First-principles data

formula & space group & theory & energy of formation [eV per atom] \\
\hline
orthorhombic Al2AgNaF8 & Amm2 & r2SCAN meta-GGA & -3.29 \\
Mg2Zn16P6Se9 & C222 & r2SCAN+rVV10 & -0.60 \\
orthorhombic Cu4RaSe3 & Cmcm & r2SCAN meta-GGA & -0.68 \\
monoclinic AgThCsPo3 & P21/m & r2SCAN+rVV10 & -0.93 \\
PdTl2In & Cmce & r2SCAN meta-GGA & -0.19 \\
tetragonal SnBe2Ge2As2Te & P-4m2 & r2SCAN+rVV10 & -0.17 \\
orthorhombic AlPtNb & Imma & r2SCAN meta-GGA & -0.79 \\
orthorhombic TcVC & Pca21 & r2SCAN meta-GGA & -0.33 \\